DFT results

formula; case; method; remark; result
gallium substituting for hafnium near the interface of amorphous HfO2 on amorphous InGaZnO4; 8-coordinated site (all O) in amorphous HfO2, 0.6 Å away from interface 2; r2SCAN meta-GGA; "one site in one model; involves a charge at which the stack's own anions bond to each other; the same calculation in HSE06 missed its lab check"; effective correlation energy U_eff at charge state 0 0.13 eV
missing N atom near the interface of amorphous Al2O3 with amorphous Si3N4; 3-coordinated site (all Si) in amorphous Si3N4, 3.1 Å away from interface 2; TASK; "one site in one model; not converged with the cell's size; the same calculation in HSE06 missed its lab check"; effective correlation energy U_eff at charge state 0 -0.82 eV
Zn on Si's site near the interface of pseudomorphic Si0.75Ge0.25 on Si(001); 2.0 Å into Si from interface 1, 4-fold Si-coordinated site; TASK; "one site in one model; the same calculation in HSE06 missed its lab check"; effective correlation energy U_eff at charge state -1 0.32 eV
oxygen interstitial close to the amorphous HfO2/amorphous InGaZn4O7 interface; depth 0.3 Å in amorphous HfO2 measured from interface 2, 1 O bonds in the +2 charge state, 1 Hf + 1 In + 1 Zn bonds in the -2 charge state; TASK; "one site in one model; includes a wider rearrangement of the stack; the defect moves or rebonds away from this site; not converged with the cell's size; its depth differs with its charge; the same calculation in HSE06 missed its lab check"; "effective correlation energy U_eff at charge state +1 1.05 eV; effective correlation energy U_eff at charge state 0 0.01 eV"
Mo-on-Al substitution near the interface between an amorphous Al2O3 overlayer and a MoS2 monolayer; 4-coordinated site (all O) in amorphous Al2O3, 2.0 Å away from interface 1; HISS; "one site in one model; includes a wider rearrangement of the stack; the defect moves or rebonds away from this site; not converged with the cell's size; an unsure charge correction; the same calculation in HSE06 missed its lab check"; effective correlation energy U_eff at charge state +2 1.35 eV
an O vacancy near the interface of amorphous SiO2 on β-Ga2O3(-201); 1.7 Å into the β-Ga2O3 from interface 1, at a site bonded to 3 Ga; HSE06 hybrid DFT; "one site in one model; a nearby site is lower; a lower state of another sort isn't counted; not converged with the cell's size; this method missed its lab check"; effective correlation energy U_eff at charge state +1 -0.30 eV
S-on-O substitution near the interface between an amorphous HfO2 overlayer and a WS2 monolayer; 3-coordinated site (all Hf) in amorphous HfO2, 3.0 Å away from interface 1; HISS; "one site in one model; includes a wider rearrangement of the stack; not converged with the cell's size; the same calculation in HSE06 missed its lab check"; "effective correlation energy U_eff at charge state +3 -1.79 eV; effective correlation energy U_eff at charge state +2 2.17 eV; effective correlation energy U_eff at charge state +1 -2.65 eV"
As vacancy in the interfacial region of pseudomorphic Al0.25Ga0.75As on GaAs(001); 5.0 Å into Al0.25Ga0.75As from interface no. 1, site having 1 Al and 3 Ga atoms as bonding partners; HISS; "one site in one model; includes a wider rearrangement of the stack; not converged with the cell's size; the same calculation in HSE06 missed its lab check"; effective correlation energy U_eff at charge state -1 0.46 eV
interstitial oxygen near the interface between amorphous SiO2 and monolayer MoS2; 0.1 Å into the monolayer MoS2 from interface 1, bonded to 1 S at charge 0, bonded to 1 S at charge -2; r²SCAN+rVV10; "one site in one model; includes a wider rearrangement of the stack; not converged with the cell's size; a charge may be bound only by the small cell; the same calculation in HSE06 missed its lab check"; effective correlation energy U_eff at charge state -1 0.09 eV
O interstitial in amorphous Ga-Zn-O (Ga:Zn = 1:2); site that relaxes to a peroxide ion in charge state 0, with one O bonded to two Ga at 1.94 and 1.94 Å and the second O to two Zn at 2.05 and 2.06 Å; r2SCAN meta-GGA; "a learned potential made the glass; not checked against measurements, and a related check on crystals missed; a single hole may be bound too weakly; one site in one model; a lower form exists; includes a lasting rearrangement of the glass; the holes would rather be in the valence band"; effective U of the defect 0.57 eV
Ge vacancy near the relaxed Si0.25Ge0.75(001)/SiO2 interface; 2.1 Å into Si0.25Ge0.75 from interface no. 2, site having 2 Ge and 2 Si atoms as bonding partners; HSE06 hybrid DFT; "one site in one model; the carrier is trapped on other atoms nearby; not converged with the cell's size; this method missed its lab check"; "effective correlation energy U_eff at charge state 0 0.42 eV; effective correlation energy U_eff at charge state -1 0.40 eV"
carbon interstitial close to the amorphous Al2O3/amorphous InGaZn4O7 interface; 5.7 Å into the amorphous InGaZn4O7 from interface 2, bonded to 3 O at charge +4, bonded to 1 In + 2 O at charge +2; HISS; "one site in one model; includes a wider rearrangement of the stack; not converged with the cell's size; an unsure charge correction; its depth differs with its charge; the same calculation in HSE06 missed its lab check"; effective correlation energy U_eff at charge state +3 -3.74 eV
oxygen at an interstitial site near the junction of monoclinic-phase HfO2(001) and amorphous SiO2; 5.2 Å deep in a-SiO2 from interface 2, 1 O + 2 Si bonded in charge state +1, 2 Si bonded in charge state -2; HSE06 hybrid DFT; "one site in one model; this method missed its lab check"; effective correlation energy U_eff at charge state 0 3.18 eV
C interstitial near the SiO2/4H-SiC(1-100) interface; in a-SiO2, 1.0 Å from interface 2, bonded to 1 C + 3 Si for q = +2 and 1 C + 2 Si for q = -2; HSE06 hybrid DFT; "one site in one model; includes a wider rearrangement of the stack; the defect moves or rebonds away from this site; not converged with the cell's size; this method missed its lab check"; effective correlation energy U_eff at charge state 0 3.96 eV
nitrogen substituting for oxygen in amorphous indium gallium zinc oxide (In:Ga:Zn = 3:1:2); where the removed O had bonds to Zn (1.93 and 2.22 Å) and In (2.17 and 2.26 Å); HSE06 hybrid DFT; "a learned potential made the glass; not checked against measurements, and a related check on crystals missed; a single hole may be bound too weakly; one site in one model; includes a lasting rearrangement of the glass"; effective U of the defect 0.02 eV
N_O substitutional defect near the SiO2/GaN interface, polar-face model; 2.3 Å into amorphous SiO2 from interface 1 (Ga face, (0001), of GaN), site bonded to 2 Si; HSE06 hybrid DFT; "one site in one model; this method missed its lab check"; effective correlation energy U_eff at charge state 0 1.63 eV